Simulation summary

barium palladium germanide (BaPdGe<sub>3</sub>) (I4mm, tetragonal) / DFT (r2SCAN) / λ<sub>ep</sub>: 0.47 / share of the total EPC constant due to the three lowest-frequency phonon branches: 27 % / critical temperature for superconductivity: 0.76 K / anisotropic T<sub>c</sub>: 0.80 K / McMillan superconducting critical temperature: 0.86 K / Tc (Allen-Dynes): 0.88 K